{"formula": "Cu3Al3SeS5", "sg": "P31m, #157", "xc": "r²SCAN", "atomic volume [Å³ per atom]": 19.0}